Crystal, Symmetry, Case, Theory, Remark, Result
Co2SiGe2, "P-3m1, #164", -, HISS, -, theoretical VBM–CBM gap 0.00 eV
Ba4SSe3, "R-3m, #166", -, SevenNet-l3i5 (machine-learned potential), -, ΔHf -2.07 eV atom⁻¹
GaTi4SiN2, "P-6m2, #187", -, PET-OMat-S (machine-learned potential), -, arithmetic mean of the Voigt and Reuss shear moduli 102.0 GPa; Hill-averaged Young's modulus 252.9 GPa; elastic stiffness coefficient c11 270.9 GPa; elastic stiffness coefficient c12 96.44 GPa; elastic stiffness coefficient c13 107.1 GPa; elastic stiffness coefficient c33 294.8 GPa
Pd7Ir, "Fm-3m, #225", -, PBEsol, without LO-TO splitting, maximum zone-center phonon frequency (no LO-TO splitting) 242 cm^-1
Si7C, Pmm2, -, PBEsol, -, volume 17.1 Å³/atom
ilmenite-type IrMnO3, -, -, PBEsol, not the ground state, volume 10.5 Å³/atom
Mg4ZnO5, Immm, "-3% biaxial strain in the (010) plane, other dimensions held", HSE06, -, theoretical VBM–CBM gap 5.74 eV
Hf4Al2CF, P-3m1, -, PET-MAD-S 1.6 (machine-learned potential), -, elastic stiffness coefficient c44 72.75 GPa; Poisson's ratio (Voigt–Reuss–Hill average) 0.253; polycrystalline longitudinal elastic wave velocity vl 4.525 km s⁻¹; vt (polycrystal) 2.601 km s⁻¹; Debye temperature from elastic constants 337.2 K